Simulation summary

1. gas-phase dissociation InMe(SiMe3)⁻ → InMe⁻ + SiMe3: ωB97M-V//ωB97X-D3(BJ) (remark: not checked against measurements) dissociation energy at 0 K 2.34 eV